First-principles data

1. Sr2Sn in Pnma, #62: G0W0 with spin-orbit coupling calculated bandgap energy 0.67 eV
2. In6Se7 in P2_1/m, #11: HSE06 hybrid DFT calculated bandgap energy 0.42 eV; vs observed: band gap 0.34 eV (monoclinic, In6Te7 type, indirect)
3. Ca3Sc4O9 in R3, #146: r2SCAN meta-GGA calculated bandgap energy 4.54 eV
4. In6WO12 in R-3: r2SCAN meta-GGA calculated bandgap energy 2.71 eV